{"compound": "hydroxylated monoclinic ZrO2(-111), with 4.5 bridging OH per nm²", "system": "surface Zr atom (bonded to 6 O, and to O of the adsorbate; 1.2 Å below the adsorbate-free surface's top heavy atom) beside adsorbed atomic O, coverage 0.75 per nm²", "method": "r2SCAN+rVV10", "remark": "a bond of the surface opens", "shortest Zr–O bond length [Å]": 2.09, "length of the longest zirconium–oxygen bond [Å]": 2.33, "zirconium–oxygen bond distance to the adsorbate [Å]": 2.29}